Computed values

MnIBr (P21/c) by HSE06 → calculated single-layer band gap 3.62 eV
BaAgBi0.233P0.767 (P63/mmc), random alloy by r2SCAN+rVV10 → V/N 27.4 Å³ per atom